{"formula": "InGaZnO4 quenched into the amorphous state at 270 K ps⁻¹", "case": "In atom (neighbours O at 2.06, 2.11, 2.16, 2.19 and 2.23 Å; nearest metal In at 3.22 Å; 4.35 Å from the defect) at an O vacancy (charge +1; the missing O was bonded to 3 In and 1 Ga; nearest metals In at 2.1 Å, In at 2.3 Å, Ga at 2.7 Å, In at 2.8 Å and In at 3.6 Å)", "xc": "DFT (r2SCAN)", "remark": "not checked against measurements; a learned potential made the glass; it may ionize in a larger cell; this method's Ga and In couplings were 30 to 70% too small in two measured radicals; the isotropic part lacks core polarization; this form is never the stable one in HSE06", "¹¹⁵In hyperfine tensor average (Axx + Ayy + Azz)/3 [MHz]": 162, "weakest principal hyperfine coupling to the indium-115 nucleus [MHz]": 161, "middle eigenvalue of the In-115 hyperfine matrix (ordered by magnitude) [MHz]": 161, "largest-magnitude principal value of the ¹¹⁵In hyperfine tensor [MHz]": 165}